{"compound": "PtS4Se2Sn2", "space_group": "C2/m", "system": "biaxially strained by -0.5% in the (100) plane", "method": "vdW-DF-cx", "calculated band gap [eV]": 0.55}
{"compound": "MgAgAs-type AuScSn", "system": "-3% strain along the [001] axis, no transverse cell relaxation", "method": "HSE06", "calculated band gap [eV]": 0.21}